First-principles data

We ran HSE06 hybrid DFT on interstitial H near the orthorhombic HfO2(100)/amorphous SiO2 interface (at a depth of 4.0 Å inside orthorhombic HfO2 measured from interface 2, with 1 O bond(s) in the +1 charge state and 3 Hf bond(s) in the -2 charge state) (remark: one site in one model; a metastable level; the H stays a proton, with its electrons on the stack's own atoms; this method missed its lab check; includes rebonding) and found that its vertical level above valence band of orthorhombic HfO2 (charge 0 to +1) is 3.89 eV, its relaxation energy after the vertical transition (charge 0 to +1) is 1.33 eV and its mass-weighted displacement ΔQ between the charge states (+1/0) is 3.8 amu^½ Å.